{"formula": "4H-SiC", "sg": "P63mc", "case": "interstitial Ru, 4H polytype, charge -1, spin 1/2, about C1 symmetry, nucleus: Si with 4 C at 1.86 to 2.00 Å and 1 Ru at 2.29 Å, 2.29 Å from the atom with the most spin", "xc": "DD-PBE0 on HSE06 geometries", "remark": "the isotropic part lacks core polarization", "isotropic part of the ²⁹Si hyperfine tensor [MHz]": 12.3, "anisotropic part b of the silicon-29 hyperfine interaction (where A∥ = a + 2b) [MHz]": -0.51}